crystal & symmetry & system & method & calculated smallest vertical gap relative to the band gap E$_g$ [eV] & DOS effective mass of electrons in the n region [m0] \\
\hline
AlSiP & R3m & plane: (1 0 1), donors: 5, acceptors: 5, bias: 2, permittivity: 27.4 & HSE06 with spin-orbit coupling & 0.84 & 1.63 \\